Simulation summary

With Boltzmann equation in r²SCAN, we obtain for Ba9CN10Nb2O (P-1) a Wigner coherence term as a fraction of the total lattice thermal conductivity at 300 K (r2SCAN, Boltzmann transport) of 43.89 %, a max/min LTC anisotropy at 300 K (DFT-r2SCAN + BTE) of 1.15, a lowest directional κL at 300 K (r2SCAN, phonon BTE) of 0.84 W/m-K, a mean ratio of phonon line width to phonon frequency at 300 K (DFT-BTE, r2SCAN) of 5.24 % and an average κL at 300 K (BTE, r2SCAN) of 0.92 W/m-K.
With Boltzmann equation in r²SCAN, we obtain for ZnAlPS (R3m) a Wigner coherence term as a fraction of the total lattice thermal conductivity at 300 K (r2SCAN, Boltzmann transport) of 0.47 %, a max/min LTC anisotropy at 300 K (DFT-r2SCAN + BTE) of 1.17, a lowest directional κL at 300 K (r2SCAN, phonon BTE) of 19.44 W/m-K, a mean ratio of phonon line width to phonon frequency at 300 K (DFT-BTE, r2SCAN) of 0.85 % and an average κL (r2SCAN, 300 K) of 21.59 W/m-K.
Calculations on Al7Ca6O16 (I-43d) with Boltzmann equation in r²SCAN yield a Wigner coherence term as a fraction of the total lattice thermal conductivity at 300 K (r2SCAN, Boltzmann transport) of 18.38 % and a mean ratio of phonon line width to phonon frequency at 300 K (DFT-BTE, r2SCAN) of 2.04 %.
Calculations on chalcopyrite InLiTe2 with Boltzmann equation in r²SCAN+rVV10 yield a Wigner coherence term as a fraction of the total lattice thermal conductivity at 300 K (r2SCAN, Boltzmann transport) of 1.54 %, a κ_lat anisotropy (most conductive over least conductive direction) at T = 300 K in r2SCAN with a dispersion correction of 1.33, a lowest directional κL at 300 K (r2SCAN+vdW) of 3.99 W/m-K, a mean phonon Γ/ω (r2SCAN+vdW, 300 K) of 1.3 % and an average κL at 300 K (BTE, r2SCAN) of 4.43 W/m-K.
With Boltzmann equation in r²SCAN, we obtain for stannite Cu2GeS4Zn a Wigner coherence term as a fraction of the total lattice thermal conductivity at 300 K (r2SCAN, Boltzmann transport) of 2.00 %, a max/min LTC anisotropy at 300 K (DFT-r2SCAN + BTE) of 1.15, a lowest directional κL at 300 K (r2SCAN, phonon BTE) of 8.49 W/m-K, a mean ratio of phonon line width to phonon frequency at 300 K (DFT-BTE, r2SCAN) of 2.40 % and an average κL (r2SCAN, 300 K) of 9.3 W/m-K.
Calculations on MgCd2ZnSe4 (I-4) with Boltzmann equation in r²SCAN+rVV10 yield a Wigner coherence term as a fraction of the total lattice thermal conductivity at 300 K (r2SCAN, Boltzmann transport) of 1.79 %, a κ_lat anisotropy (most conductive over least conductive direction) at T = 300 K in r2SCAN with a dispersion correction of 1.09, a lowest directional κL at 300 K (r2SCAN+vdW) of 4.80 W/m-K, a mean phonon Γ/ω (r2SCAN+vdW, 300 K) of 1.5 % and an average κL at 300 K (BTE, r2SCAN) of 5.07 W/m-K.
Calculations on As4BeGe2Mg (I-4) with Boltzmann equation in r²SCAN+rVV10 yield a Wigner coherence term as a fraction of the total lattice thermal conductivity at 300 K (r2SCAN, Boltzmann transport) of 0.23 %, a max/min LTC anisotropy at 300 K (DFT-r2SCAN + BTE) of 1.08, a lowest directional κL at 300 K (r2SCAN, phonon BTE) of 22.54 W/m-K, a mean ratio of phonon line width to phonon frequency at 300 K (DFT-BTE, r2SCAN) of 0.57 % and a mean phonon thermal conductivity κph at 300 K calculated using r2SCAN with van der Waals corrections of 23.7 W/m-K.
Calculations on SrCaTi2Ge2O10 (P21) with Boltzmann equation in r²SCAN yield a Wigner coherence term as a fraction of the total lattice thermal conductivity at 300 K (r2SCAN, Boltzmann transport) of 24.21 %, a max/min LTC anisotropy at 300 K (DFT-r2SCAN + BTE) of 1.30, a minimum over directions of the r2SCAN lattice thermal conductivity (LTC) at 300 K of 2.86 W/m-K, a mean ratio of phonon line width to phonon frequency at 300 K (DFT-BTE, r2SCAN) of 2.80 % and an average κL at 300 K (BTE, r2SCAN) of 3.28 W/m-K.
With Boltzmann equation in r²SCAN, we obtain for As4Ga4SZn (R3m) a Wigner coherence term as a fraction of the total lattice thermal conductivity at 300 K (r2SCAN, Boltzmann transport) of 0.88 %, a max/min LTC anisotropy at 300 K (DFT-r2SCAN + BTE) of 1.30, a lowest directional κL at 300 K (r2SCAN, phonon BTE) of 17.09 W/m-K, a mean ratio of phonon line width to phonon frequency at 300 K (DFT-BTE, r2SCAN) of 1.05 % and an average κL (r2SCAN, 300 K) of 20.55 W/m-K.
Calculations on pyrochlore-type La2O7Zr2 with Boltzmann equation in r²SCAN yield a Wigner coherence term as a fraction of the total lattice thermal conductivity at 300 K (r2SCAN, Boltzmann transport) of 22.91 %, a max/min LTC anisotropy at 300 K (DFT-r2SCAN + BTE) of 1.00, a minimum over directions of the r2SCAN lattice thermal conductivity (LTC) at 300 K of 2.44 W/m-K, a mean ratio of phonon line width to phonon frequency at 300 K (DFT-BTE, r2SCAN) of 4.51 % and an average κL at 300 K (BTE, r2SCAN) of 2.44 W/m-K. Experiment gives La2O7Zr2 (Fd-3m) a thermal conductivity of 1.6 W/(m K) (pyrochlore, approximate).
Calculations on NaSmSe2 (R-3m) with Boltzmann equation in r²SCAN yield a Wigner coherence term as a fraction of the total lattice thermal conductivity at 300 K (r2SCAN, Boltzmann transport) of 3.00 %, a max/min LTC anisotropy at 300 K (DFT-r2SCAN + BTE) of 3.13, a lowest directional κL at 300 K (r2SCAN, phonon BTE) of 1.31 W/m-K, a mean ratio of phonon line width to phonon frequency at 300 K (DFT-BTE, r2SCAN) of 2.00 % and an average κL (r2SCAN, 300 K) of 3.17 W/m-K.
With Boltzmann equation in r²SCAN, we obtain for AlCNSi (P3m1) a Wigner coherence term as a fraction of the total lattice thermal conductivity at 300 K (r2SCAN, Boltzmann transport) of 0.02 %, a max/min LTC anisotropy at 300 K (DFT-r2SCAN + BTE) of 1.44, a lowest directional κL at 300 K (r2SCAN, phonon BTE) of 231.84 W/m-K, a mean ratio of phonon line width to phonon frequency at 300 K (DFT-BTE, r2SCAN) of 0.19 % and an average κL at 300 K (BTE, r2SCAN) of 300.16 W/m-K.